DFT results

crystal & space group & system & theory & remark & result \\
\hline
amorphous oxide of Ga and Zn in the atomic ratio 2:1 & - & O atom (bonded to 1 Ga and 2 Zn; 2.77 Å from the defect) at an O vacancy with one H 3.5 Å away (charge -1; as H on metal; the missing O was bonded to 2 Ga and 1 Zn; the metals nearest to the vacant site are Ga at 1.3 Å, Ga at 1.8 Å, Zn at 2.1 Å, Ga at 3.2 Å and Ga at 3.5 Å) & HSE06 on r2SCAN geometries & such values missed their lab check; a learned potential made the glass; metals trap two of the electrons & ¹⁷O quadrupole coupling C_Q (eQV_zz/h) 6.95 MHz \\
rock-salt MgO with 2 B for Mg and 1 Mg vacancy in 16 formula units & - & lowest arrangement found, stress-free, space group Fmm2, pseudocubic axes a ≤ b ≤ c, single domain at 0 K and fixed strain & DFT (PBEsol) & not checked against measurements; r2SCAN+rVV10 misses the rise in permittivity seen in real (Be,Mg)O films & c-axis large-signal dielectric constant κ for a ±1 MV/cm field swing 12.3; dielectric polarization induced by a c-axis bias of 1 MV/cm of the stiffer polarity 1.00 μC/cm2; energy storage density at 1 MV/cm in the stiffer direction along the c axis 0.50 J/cm³; P_ind (1 MV/cm, c axis, softer polarity) 1.01 μC/cm2; stored energy density W at E = 1 MV/cm (E ∥ c, softer sense) 0.51 J/cm³ \\
boron nitride & No. 216 & Bi at the B position, chemical potentials referenced to the elemental phases & r2SCAN with HSE06 band edges & not converged with the cell's size; not checked against measurements & formation energy ΔEf with the Fermi level at the center of the bandgap 17.26 eV; preferred defect charge q with the electron chemical potential at mid-gap 1 e \\
AlH2I adsorbed on Al/Cu-terminated θ-CuAl2(101) & - & - & optB88-vdW//rev-vdW-DF2 & the same calculation in rev-vdW-DF2 missed its lab check & adsorption energy ΔE_ads (exothermic negative) -1.59 eV; formation energy with Al(s), HI(g) and H₂(g) as reference states -1.83 eV \\
unmodified GaN (101̄0) surface & - & ordered monolayer of the thiol C12H10S (R-SH → RS* + H*, R = biphenyl-4-yl, H* on a surface anion), surface density 2.43 molecules per nm², 2 in each cell & BEEF-vdW on rev-vdW-DF2 geometries & this kind of calculation missed its lab check; such changes were mostly too negative & coating-induced work function change Δφ from the vacuum level shift under flat-band conditions -0.68 eV \\
one Cr atom on free-standing monolayer 1H-MoS2 with two S vacancies, one in each face and as close as they can be, at 6% biaxial tension & - & - & r2SCAN+rVV10 & this method missed its lab check & E_ads at the most favorable site, referenced to the isolated atom, positive for binding 3.57 eV; transition-state energy for penetration relative to the free atom -2.62 eV; formation energy at the most stable site, referenced to bulk Cr 0.18 eV; formation energy of the pass-through transition state, referenced to bulk Cr 1.13 eV; most favorable site energy, adatom on the perfect sheet as reference -1.37 eV; relative energy of the pass-through transition state (zero: adatom on pristine sheet) -0.42 eV \\
HfZrO4 & Pc & W on Hf's site next to interstitial H, net spin 2 μB at charge +1 and 1 μB at charge 0, in a metastable form at charge 0 & DD-r2SCAN & a lower electronic state was found & transition level ε(+/0) measured from the VBM 5.30 eV; donor ionization energy (+/0) 1.03 eV \\
a-InGaZnO (In:Ga:Zn = 1:3:6) & - & Ga atom (with a share of the trapped electrons; neighbours O at 1.85, 1.88 and 1.90 Å; nearest metal Zn at 2.38 Å; 2.46 Å from the defect) at an O vacancy holding one H (charge -1; as H on metal; the missing O was bonded to 2 Ga and 1 Zn; nearest metals Ga at 1.7 Å, Zn at 1.9 Å, Ga at 2.5 Å, Zn at 3.2 Å and Ga at 3.3 Å) & r2SCAN meta-GGA & a learned potential made the glass; it may ionize in a larger cell; metals trap two of the electrons, and in HSE06 such forms are almost never as stable as charge +1 & gain ΔNs in sphere-integrated s-state occupation, referenced to the same atom in the defect-free system 0.09 \\
Al(CH₃CH(CH₂)CH₃)3(ad) + RuF₅(ad) → Al(CH₃CH(CH₂)CH₃)3F(ad) + RuF₄(ad) on RuAl(110) (Al/Ru-terminated) & - & - & rev-vdW-DF2 & close to its periodic image, so may depend on the cell's size; further bonds break past the saddle & d(Ru–F) at the transition state for the bond being cleaved 2.15 Å; TS Al···F distance (bond formation) 3.04 Å; abs(ν_imag) at the TS, rigid slab 129 cm^-1; net Bader charge on the adsorbate in the activated complex -2.36 e; E_ZPE(TS) − E_ZPE(IS) 0.01 eV \\
hydroxylated monoclinic HfO2(-111), with 2.3 terminal OH and 2.3 bridging OH per nm² & - & band of the twist of CH2 bonded to C and Ga (mixed with the rock of CH3 bonded to C; the higher in wavenumber of 2 such; one mode per cell) at the reacting site after the step O-H* + GaEt3 → O-GaEt2* + C2H6, 1.3 nm² cell & DFT (PBEsol) & not checked against measurements; the product may have lower forms & out-of-plane IR intensity per cell 0.5 km/mol \\
aqueous-phase hydrolysis of the In-N linkage by H₃O⁺ in the InCl₂(H₂O)-NHIn(OH)₂(H₂O) cluster representing InN & - & 3 additional explicit water molecules, 1 M etchant, hydrolysis & LC-ωPBE-D3(BJ)/SMD//B3LYP-D4 & this method missed its lab check; the metal has fewer neighbors than in many solids, so may react far more easily than its film; the metal may hold too few waters; ωB97M-V's barriers on metals are below measured ones; forms with a further bridge, which can be much lower, were left out & free energy of activation ΔG_act (25 °C, max. rise from reactants or any prior minimum) 70.6 kJ/mol; log10 of the per-bond transition state theory rate in s⁻¹ at 25 °C in 1 M etchant 0.4 \\
Pca2_1 ZrO₂(001) ferroelectric capacitor with RhAl(110) top and bottom electrodes in short circuit & - & 8 cation planes thick, CsCl-type RhAl strained to fit the film, abrupt single-domain model, polarization counted from cubic fluorite, polarized from bottom to top, with one O moved from the film's outermost layer into the electrode at the bottom interface, one per 80 Å², neutral cell, planes counted from the interface that the polarization points away from & r2SCAN+rVV10 & not checked against measurements; the moved atom left the layer that it was put in & g(EF) for cation layer 1 0.041 per eV per cation; g(EF) for cation layer 2 0.0020 per eV per cation; g(EF) for cation layer 3 0.00016 per eV per cation; g(EF) for cation layer 4 1.5e-05 per eV per cation; g(EF) for cation layer 5 2.9e-05 per eV per cation; g(EF) for cation layer 6 0.00038 per eV per cation \\